compound & symmetry & method & result \\
\hline
MoRh6Ga & P4/mmm & r2SCAN & lattice constant a 5.404 Å; lattice constant c 3.804 Å; density 11.71 g/cm³; mean distance to the nearest neighbour 2.682 Å; shortest distance from Rh to its first shell of neighbours 2.670 Å; longest distance from Rh to its first shell of neighbours 2.734 Å \\
Ti$_4$Mn$_2$Rh$_4$Au$_2$Al$_3$Ga & Fmm2 & r2SCAN & lattice constant a 8.478 Å; lattice constant b 8.493 Å; lattice constant c 12.59 Å; density 9.214 g/cm³; mean distance to the nearest neighbour 2.597 Å; shortest distance from Al to its first shell of neighbours 2.592 Å \\
Cs$_2$TaBr$_6$ & Fm-3m & r2SCAN & lattice constant a 10.85 Å; density 4.823 g/cm³; mean distance to the nearest neighbour 2.852 Å \\
MnHgF$_2$ & C2/m & PBEsol & lattice constant a 15.89 Å; lattice constant b 3.300 Å; lattice constant c 5.764 Å; density 6.513 g/cm³; mean distance to the nearest neighbour 2.424 Å; β of the conventional cell 98.02 ° \\